Si(111), with one H on each top Si atom, reaction Si-H* + Hf(NEtMe)4 → Si-Hf(NEtMe)3* + HNEtMe (ligand exchange on a hydrogen-ended surface), 1.15 nm² cell by r2SCAN+rVV10 (remark: not checked against measurements) -> energy of adsorption before reaction, with negative values for bound states -0.69 eV, E_rxn (separated products vs. separated reactants) 0.07 eV, energy of the separated products relative to the separated reactants, at the best site found -0.24 eV, reaction energy from separated reactants to adsorbed products, before desorption -0.27 eV, desorption energy of the gas-phase product 0.34 eV
hydroxylated α-cristobalite SiO2(101) with 4.9 single silanols per nm², reaction La-O-H* + Hf(NMe2)4 → La-O-Hf(NMe2)3* + HNMe2 (next cycle's ligand exchange; following O-H* + LaCp3 → O-La(C5H5)2* + CpH and then O-La(C5H5)2* + H2O → O-La(C5H5)(OH)* + CpH and then O-La(C5H5)(OH)* + H2O → O-La(OH)2* + CpH; the grafted La is bonded to two O and two OH of the surface), cell cross-section 1.63 nm² parallel to the surface by HSE06-D3(BJ)//r2SCAN+rVV10 (remark: not checked against measurements; other bonds change too) -> energy of adsorption before reaction, with negative values for bound states -2.59 eV